Calculations on the neutral Ca vacancy (next to 10 Ca and 2 Mg) in Ca-Mg compound Ca₅Mg (space group #189) (supercell of 36 atoms, under magnesium-rich conditions) with DFT (PBEsol) yield an E_f of 1.0 eV.
With PBEsol+DMFT, we obtain for CoSiGe (space group #216) a maximum PM-phase persistent d-shell moment of 0.033 μ_B, a largest unscreened (instantaneous) d-shell local moment of 1.300 μ_B and a quasiparticle mass enhancement 1/Z of 1.137.